Simulation summary

Crystal, Space group, Theory, Formation energy [eV/atom]
BaYAgS3, C2/m, r2SCAN+rVV10, -1.91
scandium arsenate (ScAsO4), Cmmm, GGA-PBE, -2.09